AlGa4N3O3 (space group Pmm2, no. 25)
functional: vdW-DF-cx
energy of mixing from Al5N3O3 and Ga5N3O3 in the Pmm2 structure: 34.83 meV/atom